compound	space group	case	method	remark	result
Ba2YCu2InO7	P4/mmm	-	r2SCAN and HSE06	has imaginary modes	electronic part of the relative permittivity (ε_el) 4.65; refr. index 2.16; birefringence magnitude 0.150; sub-bandgap reflectance 0.134; electronic polarizability 24.1 Å³ per formula unit; frequency of the highest polar LO mode 682 cm^-1
Ca2Pd(PO4)2	C2/m	holes	HSE06+SOC	The holes are so heavy that they may hop rather than move in bands, which the calculation assumes	S at carrier concentration 1e+18 cm⁻³ and T = 600 K 800 uV/K; S at carrier concentration 1e+19 cm⁻³ and T = 600 K 601 uV/K; S at carrier concentration 1e+20 cm⁻³ and T = 600 K 402 uV/K; S at carrier concentration 1e+21 cm⁻³ and T = 600 K 198 uV/K
BaTi4O9	Pmmn	-	r²SCAN	-	frequency of the most intense Raman mode 123 cm^-1; area % of the strongest Raman peak 19; Raman efficiency of the strongest peak 1000 ×10⁻⁹ per cm per sr; sum of the scattering efficiencies of all Raman lines 5300 ×10⁻⁹ per cm per sr; orientationally averaged clamped-ion permittivity 5.21
ScAlTeO₆	P3̄1c	at 300 K	r²SCAN	-	phonon thermal conductivity along the a axis 14 W m⁻¹ K⁻¹; κ_lat (b axis) 14 W m⁻¹ K⁻¹; κ_L,c 11 W m⁻¹ K⁻¹
cesium triborate	P2₁2₁2₁	-	r²SCAN	signs depend on the cell's orientation	ionic Pockels coefficient r41 0.86 pm/V; ionic Pockels coefficient r63 0.85 pm/V; ionic Pockels coefficient r52 0.77 pm/V
ZnMnP₂O₇	P2₁/c	at 600 K	r2SCAN+U	-	phonon frequency at which cumulative κ_lat reaches 50% of the total 57 cm^-1; phonon frequency at which cumulative κ_lat reaches 90% of the total 264 cm^-1
Cd₄OF₆	P4₂/nmc	conduction-band electrons	HSE06+SOC	-	S at carrier concentration 1e+18 cm⁻³ and T = 600 K -461 uV/K; S at carrier concentration 1e+19 cm⁻³ and T = 600 K -267 uV/K; S at carrier concentration 1e+20 cm⁻³ and T = 600 K -101 uV/K
Ba₃Ge₆O₉N₄	P3	-	r²SCAN	signs depend on the cell's orientation	electro-optic coefficient r51 0.67 pm/V; electro-optic coefficient r41 0.37 pm/V; electro-optic coefficient r33 0.31 pm/V; electro-optic coefficient r22 0.29 pm/V; electro-optic coefficient r13 0.12 pm/V; electro-optic coefficient r11 -0.06 pm/V
SrCoAsO₆	P312	-	r2SCAN+U and HSE06	-	electronic part of the relative permittivity (ε_el) 5.23; ε_ionic 8.47; refr. index 2.29; birefringence magnitude 0.641; sub-bandgap reflectance 0.153; electronic polarizability 15.6 Å³ per formula unit
lithium indium diphosphate	P2₁	-	r²SCAN	-	largest linear electro-optic coefficient 0.54 pm/V; maximum n³r 2.27 pm/V; highest n³r normalized by the relative permittivity in the field direction 0.36 pm/V
W₃Se₂S₄	P6̄m2	-	r2SCAN and r2SCAN+rVV10	signs depend on the cell's orientation	r22^el -0.33 pm/V
Mg3CrN4	Pmn21	-	r²SCAN	-	effective LO phonon energy ħω_LO 83 meV
MgZnGeO₄	P4₁22	-	r²SCAN	-	1D u_rms(Mg) at 0 K 0.048 Å; 1D u_rms(Zn) at 0 K 0.040 Å; 1D u_rms(Ge) at 0 K 0.033 Å; 1D u_rms(O) at 0 K 0.050 Å
Ba₃YScS₆	R3̄c	at 300 K	r2SCAN+rVV10	-	phonon thermal conductivity along the a axis 1.9 W m⁻¹ K⁻¹; κ_lat (b axis) 1.9 W m⁻¹ K⁻¹; κ_L,c 3.1 W m⁻¹ K⁻¹
ordered In₀.₂₅Al₀.₇₅As	P4̄3m	-	r²SCAN	-	hole polaron coupling constant α 0.34; dimensionless Fröhlich coupling strength for conduction electrons 0.32
HgSnSe	P3m1	-	r2SCAN+rVV10	-	E_form -0.24 eV atom⁻¹